BuSH adsorbed on amorphous SiO2 with 4.1 OH per nm², molecular adsorption, coverage 0.69 nm⁻² by r2SCAN+rVV10 (remark: one small patch, and a learned potential made the glass; the surface is metastable, as it has a lower form) → deformation energy of the surface 0.11 eV, deformation energy of the adsorbate 0.01 eV, interaction energy of the deformed adsorbate and surface -1.06 eV, nonlocal dispersion term of the adsorption energy -0.44 eV